[DFT (r2SCAN)] Mn5Ru (space group Amm2): density of states within about 0.2 eV of the Fermi energy = 1.206 states/eV per atom